At the DFT-r2SCAN level, GaMg2As in R-3m, #166 shows an interband contribution to ε2 at 0.5 eV of 0.48, an interband contribution to ε2 at 0.75 eV of 0.69, an interband contribution to ε2 at 1 eV of 3.6, an interband contribution to ε2 at 1.25 eV of 6.9, an interband contribution to ε2 at 1.5 eV of 12 and an interband contribution to ε2 at 2 eV of 7.4. According to DFT-r2SCAN, Al4GaAu3Sr2 in P-4m2, #115 has an interband contribution to ε2 at 3 eV of 7.5 and an interband contribution to ε2 at 5 eV of 5.6. According to DFT-r2SCAN, Ca3TiNb3N8 in R-3m has an interband contribution to ε2 at 0.5 eV of 6.7, an interband contribution to ε2 at 0.75 eV of 1.2, an interband contribution to ε2 at 1 eV of 1.9, an interband contribution to ε2 at 1.25 eV of 0.55, an interband contribution to ε2 at 1.5 eV of 0.37 and an interband contribution to ε2 at 2 eV of 3.7. At the DFT-r2SCAN level, Pt5CaSb in R-3, #148 shows an interband contribution to ε2 at 3 eV of 14 and an interband contribution to ε2 at 5 eV of 6.2. At the DFT-r2SCAN level, SrPdPtGe2 in I-4m2 shows an interband contribution to ε2 at 0.5 eV of 55, an interband contribution to ε2 at 0.75 eV of 32, an interband contribution to ε2 at 1 eV of 19, an interband contribution to ε2 at 1.25 eV of 12, an interband contribution to ε2 at 1.5 eV of 9.2 and an interband contribution to ε2 at 2 eV of 9.3. According to DFT-r2SCAN, CaLaCuAg in F-43m has an interband contribution to ε2 at 0.5 eV of 58, an interband contribution to ε2 at 0.75 eV of 48, an interband contribution to ε2 at 1 eV of 21, an interband contribution to ε2 at 1.25 eV of 11, an interband contribution to ε2 at 1.5 eV of 8.5 and an interband contribution to ε2 at 2 eV of 7.5. According to DFT-r2SCAN, AuRh2Y3 in P4/mmm, #123 has an interband contribution to ε2 at 3 eV of 8.5 and an interband contribution to ε2 at 5 eV of 8.8. According to DFT-r2SCAN, Ca2AuZn in P21/m has an interband contribution to ε2 at 3 eV of 4.7 and an interband contribution to ε2 at 5 eV of 4.2. According to DFT-r2SCAN, VTa2Ti2B6 in Cmmm, #65 has an interband contribution to ε2 at 3 eV of 15 and an interband contribution to ε2 at 5 eV of 10. At the DFT-r2SCAN level, CuPd5Mg2 in Pbam, #55 shows an interband contribution to ε2 at 0.5 eV of 92, an interband contribution to ε2 at 0.75 eV of 41, an interband contribution to ε2 at 1 eV of 28, an interband contribution to ε2 at 1.25 eV of 21, an interband contribution to ε2 at 1.5 eV of 20 and an interband contribution to ε2 at 2 eV of 16. According to DFT-r2SCAN, PtCo2W in I-4m2, #119 has an interband contribution to ε2 at 3 eV of 32 and an interband contribution to ε2 at 5 eV of 8.8. At the DFT-r2SCAN level, ZnCo2La in R-3m, #166 shows an interband contribution to ε2 at 0.5 eV of 72, an interband contribution to ε2 at 0.75 eV of 34, an interband contribution to ε2 at 1 eV of 33, an interband contribution to ε2 at 1.25 eV of 32, an interband contribution to ε2 at 1.5 eV of 33 and an interband contribution to ε2 at 2 eV of 18. According to DFT-r2SCAN, Ir3RhTi4 in I4/mmm, #139 has an interband contribution to ε2 at 3 eV of 23 and an interband contribution to ε2 at 5 eV of 14. At the DFT-r2SCAN level, W3ScB4 in Pmm2, #25 shows an interband contribution to ε2 at 3 eV of 18 and an interband contribution to ε2 at 5 eV of 13. According to DFT-r2SCAN, AgIr4Y5 in P4/mmm, #123 has an interband contribution to ε2 at 3 eV of 7.6 and an interband contribution to ε2 at 5 eV of 12. According to DFT-r2SCAN, Mg5Pd3Ag in P63/mcm has an interband contribution to ε2 at 0.5 eV of 128, an interband contribution to ε2 at 0.75 eV of 44, an interband contribution to ε2 at 1 eV of 20, an interband contribution to ε2 at 1.25 eV of 10, an interband contribution to ε2 at 1.5 eV of 6.9 and an interband contribution to ε2 at 2 eV of 5.6. At the DFT-r2SCAN level, Ti2GaAl5 in Pbam shows an interband contribution to ε2 at 0.5 eV of 65, an interband contribution to ε2 at 0.75 eV of 31, an interband contribution to ε2 at 1 eV of 22, an interband contribution to ε2 at 1.25 eV of 15, an interband contribution to ε2 at 1.5 eV of 12 and an interband contribution to ε2 at 2 eV of 15. At the DFT-r2SCAN level, ordered Mg1.5Zn1.5In4 in Immm, #71 shows an interband contribution to ε2 at 3 eV of 7.0 and an interband contribution to ε2 at 5 eV of 1.4. At the DFT-r2SCAN level, Cu8AuSe6 in R-3 shows an interband contribution to ε2 at 3 eV of 9.9 and an interband contribution to ε2 at 5 eV of 7.4. At the DFT-r2SCAN level, Ca3Pt2Ag in Cmmm shows an interband contribution to ε2 at 0.5 eV of 22, an interband contribution to ε2 at 0.75 eV of 25, an interband contribution to ε2 at 1 eV of 31, an interband contribution to ε2 at 1.25 eV of 34, an interband contribution to ε2 at 1.5 eV of 30 and an interband contribution to ε2 at 2 eV of 11. According to DFT-r2SCAN, PdRh3La4 in Pmm2, #25 has an interband contribution to ε2 at 3 eV of 15 and an interband contribution to ε2 at 5 eV of 8.1. At the DFT-r2SCAN level, Al2Ni7Ca3 in R-3m, #166 shows an interband contribution to ε2 at 3 eV of 8.1 and an interband contribution to ε2 at 5 eV of 4.7. According to DFT-r2SCAN, Ni4MgSi2 in I4/mcm, #140 has an interband contribution to ε2 at 3 eV of 8.6 and an interband contribution to ε2 at 5 eV of 7.7. According to DFT-r2SCAN, IrMo2B2 in Pnnm, #58 has an interband contribution to ε2 at 3 eV of 18 and an interband contribution to ε2 at 5 eV of 14.